Calculations on Si₂GeO₆ in No. 5 with SCAN (remark: doubtful: it includes the strain energy of another functional's geometry) yield a mixing energy relative to SiO₂ and GeO₂ in the P3221 structure of 9.818 meV per atom.